{"compound": "ZrSiO4(100)–Rh(001) interface", "method": "r2SCAN+rVV10 with HSE06 band edges", "electron barrier [eV]": 2.36}
{"compound": "Al(100)/monolayer MoS2", "method": "r2SCAN+rVV10", "unrelaxed work of separation [J/m²]": 0.480, "spacing [Å]": 2.717, "work function of the contact [eV]": 4.399, "change of vacuum level on adding the sheet [eV]": 0.319}